Computed values

Within LAK on r2SCAN geometries, an H atom (of a hydroxyl; nearest O at 0.975 and 2.02 Å; its O has Ga at 2.10 Å (which has 5 O), In at 2.19 Å (6 O), In at 2.28 Å (6 O)) at interstitial H (charge +1; as a hydroxyl; nearest metals In at 2.5 Å, Ga at 2.7 Å, In at 2.7 Å, In at 2.8 Å and Ga at 2.9 Å) in non-crystalline In-Ga oxide of metal composition In:Ga = 1:1 (remark: such values missed their lab check, which had only other elements; a learned potential made the glass) is found to have a ²H quadrupole coupling C_Q (eQV_zz/h) of 0.263 MHz and a ηQ of 0.01.

Within PBEsol (partly with r2SCAN force constants) + T-matrix, a Sc atom occupying an In lattice site in indium monophosphide (InP) (neutral charge state) (remark: not checked against measurements) is found to have a lowest resonance frequency of phonon scattering from scattering phase shifts, sharp and broad resonances alike of 2.7 THz.